triclinic HfKCl14 (P1, no. 1) by r2SCAN+rVV10 → other spins edge below the valence band top 0.00 eV, other spins edge above the conduction band bottom 2.20 eV
rhombohedral SnGeO3 (R-3, no. 148) by r2SCAN+rVV10 → bulk modulus 48 GPa